[DFT (r2SCAN)] copper magnesium tin selenide (Cu2MgSnSe4) (P-42m): product of resistivity and electron mean free path along the least favourable axis = 633 ×10⁻¹⁶ Ω m²
[DFT (r2SCAN)] Gd2OS2 (P21/c): modulus of rigidity (G) = 44.0 GPa, elastic modulus = 114 GPa, lateral contraction ratio ν = 0.30, calculated density = 6.55 g/cm^3, bulk modulus −V(∂P/∂V) = 91.9 GPa, universal anisotropy factor AU = 0.22
[DFT (r2SCAN)] Sr2Pd3ZnSn4 (P-4m2), recoil-free γ-ray resonance absorption by tin-119: mean IS (vs. CaSnO3 or SnO2) = 1.87 mm/s
[DFT (r2SCAN)] LaIrPt (Imma): product of resistivity and electron mean free path along the least favourable axis = 16.0 ×10⁻¹⁶ Ω m²